First-principles data

DFT (LDA) run on ZrNi2Sn in #194, (10-10) face, t_film = 11.0 Å (remark: doubtful: it includes the strain energy of another functional's geometry) finished: surface energy γ = 2.38 J m⁻²
HISS+SOC run on CsRbH2Cl4 in #97, (100) face, t_film = 7.2 Å (remark: doubtful: it includes the strain energy of another functional's geometry) finished: surface energy γ = 0.05 J m⁻²
DFT (PBEsol) run on Cd3ZnSe3Te in #8, (010) face, t_film = 8.6 Å finished: surface energy γ = 0.26 J m⁻²
DFT (PBEsol) run on Ca3Ag2Zn in P4/mmm, (110) surface, 10.2 Å film finished: surface energy γ = 0.69 J m⁻²
r2SCAN+SOC run on Sc3Pt2Al in #71, (100) face, t_film = 3.5 Å (remark: doubtful: it includes the strain energy of another functional's geometry) finished: surface energy γ = 1.42 J m⁻²
HISS run on ScTi3In3 in #176, (0001) face, t_film = 7.0 Å (remark: doubtful: it includes the strain energy of another functional's geometry) finished: surface energy γ = 1.32 J m⁻²
PET-OMat-S (machine-learned potential) run on ordered PbS0.2Te0.8 in #166, (11-20) face, t_film = 4.5 Å finished: surface energy γ = 0.15 J m⁻²
optB88-vdW run on Zr4IrGa in #97, (100) face, t_film = 13.2 Å (remark: doubtful: it includes the strain energy of another functional's geometry) finished: surface energy γ = 2.05 J m⁻²
DFT (PBEsol) run on MnRuCoGa in #216, (110) face, t_film = 6.1 Å finished: surface energy γ = 2.37 J m⁻²
GAM run on Nb5Cu in P4/mmm, (110) surface, 4.7 Å film (remark: doubtful: it includes the strain energy of another functional's geometry) finished: surface energy γ = 2.55 J m⁻²
DFT (PBEsol) run on Cs2ScAgF6 in Fm-3m, (110) surface, 9.5 Å film finished: surface energy γ = 0.31 J m⁻²
DFT (r2SCAN) run on Nb4NiInC2 in #187, (11-20) face, t_film = 6.2 Å finished: surface energy γ = 2.31 J m⁻²
DFT (PBEsol) run on LaRh2Zn5 in #71, (010) face, t_film = 7.5 Å finished: surface energy γ = 1.15 J m⁻²
PET-MAD-S 1.6 (machine-learned potential) run on Y2RuIn3 in #194, (10-10) face, t_film = 15.0 Å finished: surface energy γ = 1.11 J m⁻²
DFT (LDA) run on AgCu2PSe4 in #121, (100) face, t_film = 11.4 Å (remark: doubtful: it includes the strain energy of another functional's geometry) finished: surface energy γ = 0.59 J m⁻²
DFT (r2SCAN) run on ScIrO4 in #14, (010) face, t_film = 7.6 Å finished: surface energy γ = 1.66 J m⁻²
hybrid DFT (HSE06) run on LuCuSi in #194, (11-20) face, t_film = 4.1 Å (remark: doubtful: it includes the strain energy of another functional's geometry) finished: surface energy γ = 1.52 J m⁻²
hybrid DFT (HSE06) run on CaTiF6 in C2/m, (100) surface, 4.1 Å film finished: surface energy γ = 0.36 J m⁻²
r2SCAN+SOC run on Ir2PdSi2 in #127, (100) face, t_film = 14.0 Å finished: surface energy γ = 2.18 J m⁻²
DFT (LDA) run on YNiGe2 in #63, (001) face, t_film = 8.3 Å (remark: doubtful: it includes the strain energy of another functional's geometry) finished: surface energy γ = 1.36 J m⁻²
MS1 run on Hf2Ru6C in #225, (111) face, t_film = 18.3 Å (remark: doubtful: it includes the strain energy of another functional's geometry) finished: surface energy γ = 2.78 J m⁻²
HSE03 run on Co3Ni in #166, (11-20) face, t_film = 3.7 Å (remark: doubtful: it includes the strain energy of another functional's geometry) finished: surface energy γ = 1.96 J m⁻²
DFT (PBEsol) run on RhCo3 in #194, (0001) face, t_film = 4.1 Å finished: surface energy γ = 2.34 J m⁻²
DFT (PBEsol) run on Hf4TiZn5 in P4/mmm, (101) surface, 6.3 Å film finished: surface energy γ = 2.16 J m⁻²